Simulation summary

formula, space group, theory, result
Pb2UCl8, C2/m, r2SCAN+rVV10, hole effective mass at 4 degrees from the crystallographic c direction 21 m₀
Co2MnO6, C2/m, r2SCAN+U+rVV10, hole effective mass along a direction 18° from [10−1] 2.0 m₀; hole effective mass along a direction 23° from [101] 2.4 m₀; hole mass along the b-axis 2.7 m₀
KRuV2O8, C2/m, r2SCAN, hole mass along the b-axis 2.3 m₀; hole effective mass m_h* at 20° from [100] 18 m₀
NaMnIBr2, P21/m, r2SCAN+U+rVV10, hole mass along the b-axis 0.37 m₀
Cs4RuO5, C2, r2SCAN, hole effective mass at 13 degrees from the crystallographic c direction 7.9 m₀; hole effective mass at 13° from the normal to the bc plane 29 m₀
Rb3FeSe4, C2, r2SCAN+rVV10, hole effective mass at 3 degrees from the crystallographic c direction 1.6 m₀; hole mass along the b-axis 3.6 m₀; hole effective mass at 3° from the normal to the bc plane 16 m₀
Co3O2F4, P21/c, r2SCAN+U, hole effective mass at 3 degrees from the crystallographic c direction 7.1 m₀
Cr(O2)F2, C2/m, r2SCAN+rVV10, effective mass of holes in the c direction 0.36 m₀; m_h* normal to the bc plane 18 m₀
CuPtF6, P-1, r2SCAN, hole effective mass at 17° from the normal to the ac plane 24 m₀; hole effective mass m_h* at 14° from [100] 36 m₀
Sr5NbN4F2, Amm2, r2SCAN, effective mass of holes in the c direction 0.86 m₀; hole mass along the b-axis 1.2 m₀; effective mass of holes in the a direction 5.0 m₀
Fr2BiF6, P-3m1, r2SCAN, in-plane (ab) hole effective mass 14 m₀; effective mass of holes in the c direction 23 m₀
Rb4PuO5, I4/m, r2SCAN, effective mass of holes in the c direction 17 m₀